Simulation summary

Y$_4$IrPd$_3$ (space group P4/mmm), Mössbauer signal from 193Ir nuclei | r2SCAN | isomer shift against Ir metal (Ir): 1.67 mm/s
Ba$_2$Te$_2$S$_5$ (space group P-1) | r²SCAN+rVV10 | mean electron effective mass: 1.30 electron masses
ZnGa$_5$ (space group P4/mmm) | r2SCAN | nearest neighbours (Zn–Ga): 2.81 Å | nearest neighbours (Ga–Ga): 2.89 Å
Y$_6$RhAl$_2$ (space group P-62m) | r2SCAN | mean Bader basin volume (Y): 20.6 Å³ | mean Bader basin volume (Rh): 37.7 Å³ | mean Bader basin volume (Al): 40.2 Å³
CsLa$_2$CuTeS$_3$ (space group Cmcm) | r²SCAN+rVV10 | electron density of states mass: 0.70 m_e | effective density of conduction states at 300 K: 1.5e+19 per cm³ | distance to the next conduction band: 0.02 eV | hole mass: 3.4 m_e | hole density of states mass: 5.6 m_e | effective density of valence states at 300 K: 3.4e+20 per cm³
Rb$_2$SeI$_2$Cl$_4$ (space group I4/m) | r²SCAN+rVV10 | formation energy: -1.2 eV per atom
ordered KBa$_{0.5}$Ca$_{0.5}$Sb (space group Pmc2$_1$) | r²SCAN+rVV10 | formation energy: -1.0 eV per atom
Sc5Pd2As (space group I4/mcm) | r2SCAN | formation energy: -0.8 eV per atom